Simulation summary

compound & space group & system & method & remark & result & experimental value \\
\hline
CuScSSe & C2/m & - & HISS & - & calculated band gap 2.21 eV & - \\
ZrMgSb & I4/mmm & - & PET-OMat-S (machine-learned potential) & - & elastic constant C44 31.74 GPa; Poisson's ratio (Hill average) 0.297; longitudinal speed of sound in a polycrystal 4.506 km/s; transverse speed of sound in a polycrystal 2.423 km/s; elastic Debye temperature 280.9 K & - \\
Cu6Ta7 & R-3m & Hf substituting for Ta (12-fold site), 1 of 28 replaced & HSE06 & - & density of states within about 0.4 eV of the Fermi level 0.551 states/eV per atom & - \\
Au2Pd3Sr & P6/mmm & neutral Sr vacancy, supercell of 36 atoms & PBEsol+DMFT & - & largest lasting moment of a d shell in the paramagnet 0.048 μB; largest instantaneous moment of a d shell 0.594 μB & - \\
BiNa2Cs & R-3m & neutral interstitial H, 32 atoms per supercell, pure elements as reference & r2SCAN & - & formation energy 0.85 eV & - \\
NiZrHf2 & P4/mmm & - & PBEsol & - & lowest optical phonon at the zone centre (negative if imaginary) 81.44 cm⁻¹ & - \\
BaYPt2 & P4/mmm & - & PBEsol & - & lowest optical phonon at the zone centre (negative if imaginary) 55.52 cm⁻¹ & - \\
6H-ZnS & P63mc & Sc substituting for Zn (site 2 of 3), 1 in 18 & PBEsol & doubtful: the moment doesn't fit the electron count, so bands are partly filled on this k-mesh & calculated widest gap near the Fermi level 2.131 eV; calculated gap between filled and empty levels 0.000 eV & undoped ZnS (6H, P63mc): band gap = 3.84 eV \\
TeSe2 & R-3m & sheet, 3 layers & LDA & - & cleavage energy 0.26 J/m2 & - \\
Y2Cu2P3 & P-1 & neutral P-on-Cu antisite (site 2 of 2), 28-atom cell, from the pure elements & r2SCAN+SOC & doubtful: it includes the strain energy of another functional's geometry & formation energy 2.50 eV & - \\
FeCo3Ge & Cmcm & (001) surface, 4.0 Å film & PBEsol & - & net magnetic moment 1.35 μB/atom & - \\
In3TiZr3Se8 & R-3m & - & MVS & - & density of states within about 0.4 eV of the Fermi level 0.580 states/eV per atom & - \\
AgNiSc2 & P4/mmm & neutral Sc vacancy, 32 atoms per supercell, pure elements as reference & PBEsol & - & formation energy 1.68 eV & - \\
SnZnY & P63/mmc & Lu substituting for Y (next to 6 Zn), 1 of 12 replaced & r2SCAN+D3(BJ)-ATM+SOC & doubtful: it includes the strain energy of another functional's geometry & substitution energy 0.39 eV & - \\
VTiGe & Pnma & (100)-oriented surface, 9.9-Å-thick slab & r2SCAN & doubtful: the cells may be in different spin or electronic states, so their differences needn't come from the stated change & work function 3.21 eV & - \\
CuLuAs2 & P4/nmm & Mn substituting for Cu, 1 of 8 replaced & HSE06 & - & density of states within about 0.4 eV of the Fermi level 0.137 states/eV per atom; spin polarisation near the Fermi level 5.44 %; net spin moment of the cell 4.646 μB; largest spin moment on one atom 4.214 μB & - \\
AuPdV & I4mm & (110)-oriented surface, 3.9-Å-thick slab & HSEsol & doubtful & net magnetic moment 0.94 μB/atom & - \\
In2Hf & P4/mmm & - & PBEsol & - & density of states within about 0.4 eV of the Fermi level 0.679 states/eV per atom & - \\
4H-PbI2 & P63mc & freestanding sheet, 1-layer & rev-vdW-DF2 & - & ionization energy 6.51 eV & - \\
NbNa3Se4 & I-43m & neutral Se vacancy, supercell of 32 atoms & vdW-DF2 & - & net spin moment of the cell 1.95 μB; largest spin moment on one atom 0.994 μB & - \\
Ta3TiC2Sn2 & P3m1 & (11-20)-oriented surface, 6.4-Å-thick slab & r2SCAN & - & mean distance to the nearest neighbour 2.299 Å; distance between the film's outermost nuclei 5.413 Å; shortest distance between two atoms 2.050 Å & - \\
Ag3Au2La3 & P-62m & neutral interstitial O, supercell of 24 atoms & r2SCAN & - & density of states within about 0.4 eV of the Fermi level 0.672 states/eV per atom & - \\
RuTaTi4 & C2/m & Hf substituting for Ti (next to 1 Ru), 1 of 24 replaced & HSE06 & - & density of states within about 0.4 eV of the Fermi level 0.694 states/eV per atom & - \\
La3Ni7Cu2 & C2/m & (100) surface, 4.1 Å film & PBEsol & - & surface energy 1.46 J/m2 & - \\